Calculated properties

Compound	Space group	Functional	ΔH$_f$ [eV per atom]
Ag1 La2 Pt1 Zn4	Amm2, no. 38	DFT (r2SCAN)	-0.53